Computed values

| Compound | Case | Method | Remark | Result |
|---|---|---|---|---|
| gaseous GaMe2(acac) | name: (acetylacetonato)dimethylgallium | ωB97M-V//ωB97X-D3(BJ) | - | ΔE_relax (cation, neutral geometry → cation geometry) -0.34 eV |
| gaseous SnMe3(OH) | name: hydroxotrimethyltin | ωB97M-V//ωB97X-D3(BJ) | - | ΔE_relax (cation, neutral geometry → cation geometry) -0.78 eV |
| gaseous SnMe3Br | name: bromotrimethyltin | ωB97M-V//ωB97X-D3(BJ) | - | ΔE_relax (cation, neutral geometry → cation geometry) -0.61 eV |
| gaseous ZrBr | name: zirconium monobromide | ωB97M-V//ωB97X-D3(BJ) | a ground state's spin is unsure | ΔE_relax (cation, neutral geometry → cation geometry) -0.11 eV; ΔE_relax (anion, neutral geometry → anion geometry) -0.06 eV |
| gaseous TiI3 | name: titanium triiodide | ωB97M-V//ωB97X-D3(BJ) | - | ΔE_relax (cation, neutral geometry → cation geometry) -0.16 eV; ΔE_relax (anion, neutral geometry → anion geometry) -0.49 eV |
| gaseous C3F3 | name: trifluoropropargyl radical | ωB97M-V//ωB97X-D3(BJ) | - | ΔE_relax (cation, neutral geometry → cation geometry) -1.22 eV; ΔE_relax (anion, neutral geometry → anion geometry) -0.99 eV |
| gaseous 1,2,4,5-C6H2F4 | name: 1,2,4,5-tetrafluorobenzene | ωB97M-V//ωB97X-D3(BJ) | - | ΔE_relax (cation, neutral geometry → cation geometry) -0.36 eV |
| gaseous Mg(OEt)2 | name: diethoxomagnesium | ωB97M-V//ωB97X-D3(BJ) | - | ΔE_relax (cation, neutral geometry → cation geometry) -0.32 eV |
| gaseous SiH(NMe2)2 | name: bis(dimethylamido)hydridosilicon | ωB97M-V//ωB97X-D3(BJ) | - | ΔE_relax (cation, neutral geometry → cation geometry) -1.38 eV; ΔE_relax (anion, neutral geometry → anion geometry) -0.75 eV |
| gaseous NbO2Cl | name: chlorodioxoniobium | ωB97M-V//ωB97X-D3(BJ) | - | ΔE_relax (cation, neutral geometry → cation geometry) -0.40 eV; ΔE_relax (anion, neutral geometry → anion geometry) -0.17 eV |
| gaseous ZnH(NH2) | name: amidohydridozinc | ωB97M-V//ωB97X-D3(BJ) | - | ΔE_relax (cation, neutral geometry → cation geometry) -0.27 eV |
| gaseous Mo(cod)(CO)4 | name: tetracarbonyl(1,5-cyclooctadiene)molybdenum | ωB97M-V//ωB97X-D3(BJ) | - | ΔE_relax (cation, neutral geometry → cation geometry) -0.31 eV |